| crystal | symmetry | case | theory | remark | result |
|---|---|---|---|---|---|
| tetragonal silicon(IV) oxide (SiO2) | P4_2/mnm | cleavage on the (100) plane, rutile-type structure, cut between atomic planes 0.47 Å apart, with O outermost on both sides | DFT (r2SCAN) | - | rigid separation energy (at a rigid opening of 1.4 Å) 4.043 J/m²; rigid separation energy (at a rigid opening of 1.9 Å) 4.447 J/m²; rigid separation energy (at a rigid opening of 2.6 Å) 4.677 J/m²; rigid separation energy (at a rigid opening of 3.6 Å) 4.775 J/m²; rigid separation energy (rigidly separated, far apart) 4.798 J/m² |
| N vacancy close to the GaN(1-100)/SiO2 interface | - | 0.5 Å into the GaN from interface 1 | TASK | one site in one model; a metastable level in HSE06; includes a wider rearrangement of the stack; the same calculation in HSE06 missed its lab check | transition level above valence band of GaN (+2/+1) 0.94 eV |
| substitutional W_Ti at the coincidence-site interface of C54-structure TiSi2(001) with a graphene bilayer | - | one solute atom per 0.59 nm², matched at 1:4 surface cells, rotated by 0.1°, graphene strained by -2.8% and -3.4%, with a the shortest axis and c the longest | rev-vdW-DF2 | not checked against measurements; an idealized interface, with no sites tried inside the graphene | segregation energy from a substitutional site in bulk TiSi2 (negative if bound) (most stable site) 0.16 eV |
| adsorbed CCCHCC on CoAl(110) (mixed Al/Co termination, O precoverage 4.4 nm⁻²) | - | 0.91 nm² cell | rev-vdW-DF2 | the layer rearranges into a lower form than its reference | net Bader charge on the adsorbate -1.93 e; work function change on adsorption -0.24 eV; highest harmonic wavenumber of the adsorbate 3043 cm-1 |